First-principles data

PBE0-D3(BJ) on r²SCAN+rVV10 geometries predicts that the reaction Sr-O + HF → Sr-F + H-O of one molecule with one Sr-O bond in glassy SrTiO<sub>3</sub> (one site picked for a low TS, d(Sr–O) = 2.66 Å, CN(attacked Sr) = 7 O, CN(leaving O) = 1 Ti + 3 Sr, angles to the bond at O = 81°, 107°, 136°) (remark: the same calculation in r2SCAN+rVV10 missed its lab check on reaction energies; a learned potential made the glass; other bonds change too; the search is unsure in glasses with a metal; the molecule falls apart with no barrier; the attacked bond doesn't fully break) has a reaction energy (from the free gas and the empty glass, negative if favourable) of -1.40 eV. r²SCAN+rVV10 predicts that a surface O atom (bonded to H and Hf, and to Ta of the adsorbate; donating an H bond to O; level with the adsorbate-free surface's top heavy atom) beside the adsorbed product of the step O-H* + Ta(NMe2)5 → O-Ta(NMe2)4* + HNMe2 on amorphous HfO2 with 6.7 OH per nm² (coverage 0.84 per nm²) (remark: one small patch, and a learned potential made the glass; the product may have lower forms) has a bond length O-H of 1.00 Å, a bond length O-Hf of 2.14 Å, a bond length O-Ta (to the adsorbate) of 2.12 Å and a hydrogen-bond length from H to its acceptor (donated to O) of 1.62 Å. r²SCAN+rVV10 predicts that a surface Ru atom (bonded to 3 H and 9 Ru, and to Si of the adsorbate; 0.1 Å above the adsorbate-free surface's top heavy atom) beside intact adsorbed SiH2(NEt2)2 on ruthenium (0001) bearing a complete H adlayer in the fcc positions (θ = 0.63 nm⁻²) (remark: at best metastable, as a reacted form is lower) has a shortest bond length Ru-H of 1.86 Å, a longest bond length Ru-H of 1.92 Å, a shortest bond length Ru-Ru of 2.68 Å, a longest bond length Ru-Ru of 2.74 Å and a bond length Ru-Si (to the adsorbate) of 2.96 Å. HISS predicts that the P–vacancy complex (P<sub>Ge</sub>–V<sub>Si</sub>) in zinc-blende SiGe [F-43m] (ordered alloy, total magnetic moment 0 μB for q = +1 and 1 μB for q = 0) has a mass-weighted displacement ΔQ between the charge states (+1/0) of 2.89 amu^½ Å and a largest displacement of an atom between the charge states (+1/0) of 0.18 Å. r²SCAN+rVV10 gives a gain peak (mostly the Si-O stretch of O bonded to Hf and Si) in the infrared difference spectrum (after less before, reacting groups only, field normal to the surface, 20 cm-1 line width) of the step O-Hf(C5H5)(NMe2)(OH)* + H2O → O-Hf(C5H5)(OH)2* + HNMe2 (earlier: HfCp(NMe2)3 binds at O-H and loses NMe2 as HNMe2, then H2O replaces the grafted group's NMe2 with OH, releasing HNMe2) on hydroxylated α-cristobalite SiO<sub>2</sub>(101) (single silanols, 4.9 OH/nm²) (A<sub>cell</sub> = 1.6 nm²) (remark: not checked against measurements; the product may have lower forms) an infrared intensity gained (per cell, as that of one line of the same height) of 270 km/mol. HSE06 predicts that the H–H complex (H<sub>i</sub>–H<sub>i</sub>) in β-Si<sub>3</sub>N<sub>4</sub> [P6<sub>3</sub>/m] (spin state with total moment 1 μB for defect charge -1 and 0 μB for defect charge -2, metastable form of the defect at charge -2) (remark: one charge is never the lowest (negative U); the pair isn't bound at some charges; from an extrapolated curve; such values missed their lab check) has a relaxation energy (charge -2, from the geometry of charge -1) of 1.59 eV and a Huang Rhys factor (charge -2, from the geometry of charge -1) of 28. HSE06 ΔSCF predicts that a C atom (bonded to 1 F at 1.39 Å and 3 C at 1.55 to 1.64 Å; bonded to the added F; 1.0 Å into the 4H-SiC from the interface at the Si face (0001) of 4H-SiC) at a regular C-C bond with added 2 F (charge 0; 0.4 Å into the 4H-SiC from the interface at the Si face (0001) of 4H-SiC) in a stack of model 4 of a 4H-SiC slab with SiO<sub>2</sub>-covered polar surfaces (remark: atoms' shifts narrowly missed their lab check; one small model of the interface; a bond of the stack has broken; the named bond stays whole, and another breaks) has a core-level C 1s binding-energy shift (relative to the same atom without the defect) of 1.89 eV. r²SCAN+rVV10 gives the reaction Si-Si + H2S → Si-SH + H-Si of one molecule with one Si-Si bond in amorphous H<sub>12</sub>Si<sub>108</sub> (a-Si:H, 10 at.% H) (one Si–Si bond (2.35 Å) chosen for a low-lying TS, with 4 Si around the attacked atom and 4 Si around the leaving atom, whose other bonds lie at 99°, 104° and 119° to it) (remark: barely checked against measurements; a learned potential made the glass; some cells of the glass have a lower form; probably about 0.2 eV too low, to judge by coupled cluster on molecules; the highest of 2 saddles) a transition-state energy (relative to the free gas and the empty glass) of 0.43 eV.